Simulation summary

Formula; Symmetry; Case; Method; Remark; Surface formation energy [J/m^2]
Ca4Pd2Au; R-3m; (0001) surface, 8.1 Å film; r2SCAN+SOC; -; 0.53
MoMnAs(110) slab; #216; 5.9 Å film; DFT-PBEsol; doubtful; 2.42
ScPtIn2(100) slab; #139; 6.7 Å film; r2SCAN+SOC; doubtful: it includes the strain energy of another functional's geometry; 0.99
Pt3Cu4(100) slab; #12; 15.6 Å film; DFT-PBEsol; -; 1.97
Ti4N5(100) slab; #87; 6.6 Å film; DFT-PBEsol; -; 1.72
HfNbWC3; P3m1; (11-20) surface, 7.9 Å film; vdW-DF2; doubtful: it includes the strain energy of another functional's geometry; 2.51
Ga3Al2P3Sb2(11-20) slab; #160; 4.0 Å film; DFT (LDA); doubtful: it includes the strain energy of another functional's geometry; 0.61
CaMgAu2(11-20) slab; #166; 7.0 Å film; PET-OMAD-S (machine-learned potential); -; 0.84
Nb2Co7; C2/m; (001) surface, 17.5 Å film; HSE03; doubtful: it includes the strain energy of another functional's geometry; 2.23
ScWN3(001) slab; #11; 15.0 Å film; DFT (LDA); doubtful: it includes the strain energy of another functional's geometry; 1.18
GdAu2Si2(100) slab; #139; 8.5 Å film; HSE12s; doubtful: it includes the strain energy of another functional's geometry; 1.26
MgScGa; Pnma; (010) surface, 8.7 Å film; PET-OMat-S (machine-learned potential); -; 1.16